DFT results

Co2AlSiGe (space group Cm) / PET-OMat-S (machine-learned potential) / energy of mixing from Co2AlSi2 and Co2AlGe2 in the P-3m1 structure 12.89 meV/atom